DFT results

Formula, Symmetry, System, Functional, Average DOS within approximately ±0.4 eV of the Fermi level [states/eV per atom]
monoclinic La3Ru2Sn7, P2/m, "substitutional Pb impurity at the Sn site (site 3 of 4), sublattice concentration 1/14", rev-vdW-DF2, 0.607
hexagonal GeSe, P63/mmc, -, PBEsol, 0.236
Ti5Ge3, P63/mcm, "Rh substituting for Ti (15-fold site), 1 in 20", HSE06, 0.480
orthorhombic Ca6Au5Cu, Cmmm, "neutral interstitial Cu, 36-atom host supercell", PBEsol, 0.606